Computed values

crystal; space group; method; surface formation energy [J/m^2]
(0 0 1)-oriented ThSi surface; #62; r2SCAN+rVV10; 1.35